Simulation summary

When tetragonal P42/nmc ZrO2 with Al substituting 6.25% of the cation sites and H substituting 3.12% of the anion sites (fully relaxed, single Zr30Al2O62H2 SQS) is calculated with HSE06 on r2SCAN+rVV10 geometries (remark: not checked against measurements), the highest occupied state relative to that of the ferroelectric Pca2_1 phase (anion alignment) is 0.01 eV and the conduction-band-minimum shift from the polar Pca21 phase's value, anion-aligned is 0.28 eV.